Simulation summary

Ag2In (space group Cmcm), (001) surface, 4.8 Å film / r2SCAN (remark: doubtful) / electronic density of states near the Fermi level (within about 0.2 eV): 0.447 states/eV per atom
TiV2C2, (11-20) film, about 7 Å thick (on the ordered crystal's own axes), with Mo for the outermost Ti / r2SCAN / electronic density of states near the Fermi level (within about 0.2 eV): 0.528 states/eV per atom / electron spin polarization in an energy window around EF: -3.92 % / maximum local spin moment: 0.813 Bohr magnetons
TaNbSi, (110) film, about 9 Å thick ({112} on the underlying tetragonal axes), with Hf for the outermost Ta / HSE06 / electronic density of states near the Fermi level (within about 0.2 eV): 0.495 states/eV per atom
In₂Te (space group P-3m1), (0001) facet, 16.6 Å thick film / r2SCAN+SOC / electronic density of states near the Fermi level (within about 0.2 eV): 0.348 states/eV per atom
YZr₂Ga (space group Cmcm), (110) facet, 8.3 Å thick film / r2SCAN / electronic density of states near the Fermi level (within about 0.2 eV): 1.005 states/eV per atom
Cu₂Zn₃ (space group Fdd2), (010) facet, 9.2 Å thick film / BEEF-vdW / electronic density of states near the Fermi level (within about 0.2 eV): 0.322 states/eV per atom
V₂Ni₁₃ (space group P-1), (001) facet, 12.3 Å thick film / HSE06 / electronic density of states near the Fermi level (within about 0.2 eV): 0.582 states/eV per atom
Mg₃ScNi₄ (space group P4/mmm), (110) facet, 4.4 Å thick film / PBEsol / electronic density of states near the Fermi level (within about 0.2 eV): 0.761 states/eV per atom
MoIr₂Al (space group P4/mmm), (110) facet, 8.0 Å thick film / HISS / electronic density of states near the Fermi level (within about 0.2 eV): 0.437 states/eV per atom
Y₃Rh₂NiIn₃ (space group P-62m), (10-10) facet, 6.4 Å thick film / HSE06 / electronic density of states near the Fermi level (within about 0.2 eV): 0.493 states/eV per atom
Ca4PtAu, (001) film, about 11 Å thick (on the ordered crystal's own axes), with Cd for the outermost Ca / PBEsol / electronic density of states near the Fermi level (within about 0.2 eV): 0.622 states/eV per atom
MgLaPd (space group P-62m), (10-10) surface, 13.2 Å film / HISS / electronic density of states near the Fermi level (within about 0.2 eV): 0.676 states/eV per atom
rock salt cerium monoxide, (001) facet, 12.3 Å thick film / r2SCAN / electronic density of states near the Fermi level (within about 0.2 eV): 1.563 states/eV per atom
Hf₂ZrIn₃ (space group Cmmm) / optB88-vdW / electronic density of states near the Fermi level (within about 0.2 eV): 0.637 states/eV per atom
La3IrAu (space group Cmcm), (100) surface, 8.3 Å film / HSEsol / electronic density of states near the Fermi level (within about 0.2 eV): 0.775 states/eV per atom
ZrMoSi (space group Pnma), (001) facet, 12.3 Å thick film / r2SCAN / electronic density of states near the Fermi level (within about 0.2 eV): 0.575 states/eV per atom
Pt₂Ni₃Sn₄ (space group P3m1), (11-20) facet, 6.2 Å thick film / PBEsol / electronic density of states near the Fermi level (within about 0.2 eV): 0.561 states/eV per atom
V₈Mo (space group I4/mmm), (100) facet, 13.4 Å thick film / PBEsol / electronic density of states near the Fermi level (within about 0.2 eV): 1.257 states/eV per atom
Pd₃AuCu (space group C2/c), (001) facet, 6.7 Å thick film / PBEsol / electronic density of states near the Fermi level (within about 0.2 eV): 1.363 states/eV per atom
PtAu₄Ag₄ (space group I4/mmm) / r2SCAN / electronic density of states near the Fermi level (within about 0.2 eV): 0.255 states/eV per atom
Ti4RhAg (space group P4/mmm), (110) surface, 8.5 Å film / HSE06 / electronic density of states near the Fermi level (within about 0.2 eV): 0.657 states/eV per atom
SrCuGe (space group P-6m2), (11-20) surface, 8.3 Å film / r2SCAN / electronic density of states near the Fermi level (within about 0.2 eV): 0.828 states/eV per atom
Au₆Ag₂In (space group C2/m) / OFR2 (remark: doubtful) / electronic density of states near the Fermi level (within about 0.2 eV): 0.251 states/eV per atom
RhNi3Si2 (space group Pmc21), (110) surface, 9.6 Å film / HSE06 / electronic density of states near the Fermi level (within about 0.2 eV): 0.309 states/eV per atom